According to r2SCAN+rVV10, the ligand transfer F* + SiCl2(CH3)2 → Cl* + SiFCl(CH3)2, which hands Cl to a top Hf atom (originally bonded to 6 F) on amorphous HfF4 model (1.39 nm² cell) (remark: not checked against measurements; one site of one small amorphous model) has an energy of the most strongly bound state found (relative to the separated reactants) of -1.25 eV and a reaction energy (from the most strongly bound state found to the separated products) of 0.96 eV.
According to rev-vdW-DF2//r2SCAN+rVV10, the ligand transfer F* + B(NMe2)3 → NMe2* + BF(NMe2)2, which hands NMe2 to a top Ga atom (originally bonded to 3 F and 2 O) on fluorinated β-Ga2O3(010), θ(F) = 11.6 nm⁻² (1.37 nm² cell) (remark: not checked against measurements; the surface is metastable, as it has a lower form) has an energy of the most strongly bound state found (relative to the separated reactants) of -1.98 eV and a reaction energy (from the most strongly bound state found to the separated products) of 0.82 eV.
According to HSE06-D3(BJ)//r2SCAN+rVV10, the ligand transfer F* + BCl3 → Cl* + BFCl2, which hands Cl to a top Ga atom (originally bonded to 5 F) on GaF3(01-12) slab at its fivefold-coordinated site (2.01 nm² cell) (remark: not checked against measurements) has an energy of the most strongly bound state found (relative to the separated reactants) of -1.94 eV.
According to RPBE//r2SCAN+rVV10, the ligand transfer F* + Ga(CH3)3 → CH3* + GaF(CH3)2, which hands CH3 to a top Zr atom (originally bonded to 6 F) on β-phase ZrF4(100) (1.54 nm² cell) (remark: not checked against measurements) has an energy of the most strongly bound state found (relative to the separated reactants) of 0.36 eV and a reaction energy (from the most strongly bound state found to the separated products) of 0.80 eV.
At the rev-vdW-DF2//r2SCAN+rVV10 level, the ligand transfer F* + SiHCl(CH3)2 → Cl* + SiHF(CH3)2, which hands Cl to a top La atom (originally bonded to 9 F) on (0001) facet of LaF3 (1.33 nm² cell) (remark: not checked against measurements) shows an energy of the most strongly bound state found (relative to the separated reactants) of -1.09 eV and a reaction energy (from the most strongly bound state found to the separated products) of 0.63 eV.
At the r2SCAN+rVV10 level, the ligand transfer F* + GaCl3 → Cl* + GaFCl2, which hands Cl to a top In atom (originally bonded to 6 F) on InF3(01-12) (1.17 nm² cell) (remark: not checked against measurements) shows an energy of the most strongly bound state found (relative to the separated reactants) of -2.20 eV and a reaction energy (from the most strongly bound state found to the separated products) of 2.23 eV.
According to HSE06-D3(BJ)//r2SCAN+rVV10, the ligand transfer F* + HCl → Cl* + HF, which hands Cl to the added Zn atom (originally bonded to 5 F) on (110) surface of ZnF2 with one extra ZnF2 unit (1.65 nm² cell) (remark: not checked against measurements) has an energy of the most strongly bound state found (relative to the separated reactants) of -1.21 eV.